{"formula": "half-Heusler BiCuMg", "xc": "DFT (r2SCAN)", "upper limit of the phonon spectrum [1/cm]": 243, "first moment of the normalized phonon density of states [1/cm]": 135, "Debye characteristic temperature from the first moment of the phonon spectrum [K]": 258, "largest frequency gap in the phonon band structure [1/cm]": 41, "ZPVE [meV per atom]": 25.1, "specific heat at constant volume at 298 K [J g⁻¹ K⁻¹]": 0.242}
{"formula": "HP-bismuth sesquioxide", "xc": "DFT (r2SCAN)", "upper limit of the phonon spectrum [1/cm]": 612, "maximum ω_LO(Γ) [1/cm]": 612, "first moment of the normalized phonon density of states [1/cm]": 247, "Debye characteristic temperature from the first moment of the phonon spectrum [K]": 474, "largest frequency gap in the phonon band structure [1/cm]": 0, "ZPVE [meV per atom]": 45.9, "experimental value": "Bi2O3 (α, P21/c): Debye temperature 316 K"}
{"formula": "TiAl3-type Pd₃Ta", "xc": "DFT (r2SCAN)", "upper limit of the phonon spectrum [1/cm]": 232, "first moment of the normalized phonon density of states [1/cm]": 144, "Debye characteristic temperature from the first moment of the phonon spectrum [K]": 276, "largest frequency gap in the phonon band structure [1/cm]": 0, "ZPVE [meV per atom]": 26.7, "specific heat at constant volume at 298 K [J g⁻¹ K⁻¹]": 0.191}
{"formula": "Cu2Ga2Te3Se", "sg": "C2", "xc": "r2SCAN+rVV10", "upper limit of the phonon spectrum [1/cm]": 238, "maximum ω_LO(Γ) [1/cm]": 238, "first moment of the normalized phonon density of states [1/cm]": 139, "Debye characteristic temperature from the first moment of the phonon spectrum [K]": 267, "largest frequency gap in the phonon band structure [1/cm]": 13, "ZPVE [meV per atom]": 25.8}
{"formula": "MgNi4O8", "sg": "R-3m", "xc": "r2SCAN+U", "upper limit of the phonon spectrum [1/cm]": 683, "maximum ω_LO(Γ) [1/cm]": 675, "first moment of the normalized phonon density of states [1/cm]": 442, "Debye characteristic temperature from the first moment of the phonon spectrum [K]": 847, "largest frequency gap in the phonon band structure [1/cm]": 0, "ZPVE [meV per atom]": 82.2}
{"formula": "PdSe₂ (palladium diselenide)", "sg": "P2₁/c", "xc": "r2SCAN+rVV10", "upper limit of the phonon spectrum [1/cm]": 267, "first moment of the normalized phonon density of states [1/cm]": 160, "Debye characteristic temperature from the first moment of the phonon spectrum [K]": 307, "largest frequency gap in the phonon band structure [1/cm]": 0, "ZPVE [meV per atom]": 29.7, "specific heat at constant volume at 298 K [J g⁻¹ K⁻¹]": 0.267}
{"formula": "CaTcO3", "sg": "Pnma", "xc": "DFT (r2SCAN)", "upper limit of the phonon spectrum [1/cm]": 750, "first moment of the normalized phonon density of states [1/cm]": 346, "Debye characteristic temperature from the first moment of the phonon spectrum [K]": 663, "largest frequency gap in the phonon band structure [1/cm]": 54, "ZPVE [meV per atom]": 64.3, "specific heat at constant volume at 298 K [J g⁻¹ K⁻¹]": 0.524}
{"formula": "calcium indium phosphide Ca₃In₂P₄", "sg": "Pnnm", "xc": "DFT (r2SCAN)", "upper limit of the phonon spectrum [1/cm]": 348, "maximum ω_LO(Γ) [1/cm]": 348, "first moment of the normalized phonon density of states [1/cm]": 189, "Debye characteristic temperature from the first moment of the phonon spectrum [K]": 362, "largest frequency gap in the phonon band structure [1/cm]": 0, "ZPVE [meV per atom]": 35.1}